Calculations on the reaction Si-O + CH3OH → Si-OCH3 + H-O of one molecule with one Si-O bond in OSG (SiCOH) with one methyl group per three Si atoms (modeled as Si30C10O55H30) (one bond chosen as representative, 1.62 Å long, coordination 4 O at the attacked Si and 2 Si at the leaving O, angle at that O 136°) with r2SCAN+rVV10 (remark: this method missed its lab check on reaction energies; the glass is a bond-switching model) yield a reaction Gibbs energy at 25 °C and 1 bar partial pressure of each gas of 1.30 eV, a reaction Gibbs energy at 400 °C and 1 bar partial pressure of each gas of 1.96 eV and a reaction Gibbs energy at 900 °C and 1 bar partial pressure of each gas of 2.81 eV.
With r2SCAN+rVV10, we obtain for the reaction As-Se + NH3 → As-NH2 + H-Se of one molecule with one As-Se bond in As2Se3 in the amorphous state (one bond chosen as representative, 2.42 Å long, coordination 3 Se at the attacked As and 2 As at the leaving Se, angle at that Se 100°) (remark: this method missed its lab check on reaction energies; a learned potential made the glass) a reaction Gibbs energy at 25 °C and 1 bar partial pressure of each gas of 1.66 eV, a reaction Gibbs energy at 400 °C and 1 bar partial pressure of each gas of 2.23 eV and a reaction Gibbs energy at 900 °C and 1 bar partial pressure of each gas of 2.92 eV.
Calculations on the reaction Si-N + CH3OH → Si-OCH3 + H-N of one molecule with one Si-N bond in Si2N2O in the amorphous state (one typical site, r(Si–N) = 1.75 Å, CN of attacked Si = 1 O + 3 N, CN of leaving N = 3 Si, θ(Si–N–Si) = 87°, 134° from the reacting bond) with r2SCAN+rVV10 (remark: this method missed its lab check on reaction energies; a learned potential made the glass; other bonds change too; the attacked bond doesn't fully break) yield a reaction Gibbs energy at 25 °C and 1 bar partial pressure of each gas of 2.47 eV, a reaction Gibbs energy at 400 °C and 1 bar partial pressure of each gas of 3.24 eV and a reaction Gibbs energy at 900 °C and 1 bar partial pressure of each gas of 4.22 eV.
Calculations on the reaction Si-C + CH3OH → Si-OCH3 + H-C of one molecule with one Si-C bond in amorphous SiBCN with 8% H (modelled as Si28B24N54C8H10) (at one 1.9 Å bond picked as typical, with the attacked Si bonded to 3 N and 1 C, and the leaving C to 2 B and 2 Si at angles of 99°, 107° and 119° to the bond) with r2SCAN+rVV10 (remark: this method missed its lab check on reaction energies; the glass is a bond-switching model; this glass's gap and easiest reactions may be those of defects) yield a reaction Gibbs energy at 25 °C and 1 bar partial pressure of each gas of 4.82 eV, a reaction Gibbs energy at 400 °C and 1 bar partial pressure of each gas of 5.62 eV and a reaction Gibbs energy at 900 °C and 1 bar partial pressure of each gas of 6.66 eV.
With r2SCAN+rVV10, we obtain for the reaction Hf-O + HBr → Hf-Br + H-O of one molecule with one Hf-O bond in Hf2Si2O5N2 in the amorphous state (attack at Hf bearing 5 O and 2 N, one 2.27 Å bond chosen as representative, leaving O attached to 3 Hf with its other bonds 101° and 106° from it) (remark: this method missed its lab check on reaction energies; a learned potential made the glass; other bonds change too; the search is unsure in glasses with a metal; the molecule falls apart with no barrier; the attacked bond doesn't fully break) a reaction Gibbs energy at 25 °C and 1 bar partial pressure of each gas of 2.68 eV, a reaction Gibbs energy at 400 °C and 1 bar partial pressure of each gas of 3.30 eV and a reaction Gibbs energy at 900 °C and 1 bar partial pressure of each gas of 4.11 eV.
Calculations on the reaction Si-O + HF → Si-F + H-O of one molecule with one Si-O bond in Na2Si2O5 in the amorphous state (one bond chosen as representative, 1.67 Å long, coordination 4 O at the attacked Si and 2 Si at the leaving O, angle at that O 128°) with r2SCAN+rVV10 (remark: this method missed its lab check on reaction energies; a learned potential made the glass; other bonds change too; the search is unsure in glasses with a metal) yield a reaction Gibbs energy at 25 °C and 1 bar partial pressure of each gas of 0.09 eV, a reaction Gibbs energy at 400 °C and 1 bar partial pressure of each gas of 0.66 eV and a reaction Gibbs energy at 900 °C and 1 bar partial pressure of each gas of 1.38 eV.